## ordered In<sub>0.25</sub>Ga<sub>0.25</sub>Al<sub>0.5</sub>Sb [#111], tin incorporated on the indium sublattice, 1-in-6 replacement
SOGGA11 results
density of states within about 0.4 eV of the Fermi level: 0.421 states/eV per atom

## Yb<sub>2</sub>CdS<sub>4</sub> [#141]
HISS results
density of states within about 0.4 eV of the Fermi level: 0.540 states/eV per atom

## VRu2Ga [P42/mmc]
r2SCAN results
density of states within about 0.4 eV of the Fermi level: 0.377 states/eV per atom

## Hf<sub>2</sub>Si (dihafnium silicide) [#140], niobium incorporated on the hafnium sublattice, 25% Nb substitution
PBEsol results
density of states within about 0.4 eV of the Fermi level: 0.449 states/eV per atom

## ordered Y<sub>2</sub>Si<sub>0.5</sub>Ge<sub>0.5</sub>S [#119], bismuth incorporated on the germanium sublattice, 1-in-4 replacement
WC results
density of states within about 0.4 eV of the Fermi level: 0.211 states/eV per atom

## Mg4La3Sc [P4/mmm], Li substituting for Mg (9-fold site), 6.25% Li
r2SCAN results
density of states within about 0.4 eV of the Fermi level: 1.048 states/eV per atom

## La<sub>2</sub>Ru<sub>2</sub>Al [#15]
TM results
density of states within about 0.4 eV of the Fermi level: 0.678 states/eV per atom

## LaSmN<sub>2</sub> [#123]
r2SCAN results
remark: doubtful: the cells may be in different spin or electronic states, so their differences needn't come from the stated change
density of states within about 0.4 eV of the Fermi level: 0.612 states/eV per atom
energy of mixing from SmN and LaN in the Fm-3m structure: -29.28 meV/atom